Calculated properties

r2SCAN run on LiMg2V3Fe2Ir4 (P-3m1) finished: G-modulus = 74 GPa, Young's modulus (Y) = 195 GPa
r2SCAN run on Co2NiIn7 (I4/mmm) finished: G-modulus = 45 GPa, Young's modulus (Y) = 115 GPa
r2SCAN run on Mn2MoO6 (Pbcn) finished: G-modulus = 58 GPa, Young's modulus (Y) = 152 GPa
r2SCAN+rVV10 run on Li2CdSiTe4 (I-42m) finished: G-modulus = 12 GPa, Young's modulus (Y) = 32 GPa
r2SCAN run on Ta2NiC2 (I4/mmm) finished: G-modulus = 172.4 GPa, Young's modulus (Y) = 429 GPa
r2SCAN run on LuMn4Si3 (Cmcm) finished: G-modulus = 82 GPa, Young's modulus (Y) = 195 GPa
r2SCAN run on WSi2B2 (Aea2) finished: G-modulus = 157 GPa, Young's modulus (Y) = 384 GPa
r2SCAN run on Co3GaGe2 (P6/mmm) finished: G-modulus = 90 GPa, Young's modulus (Y) = 224 GPa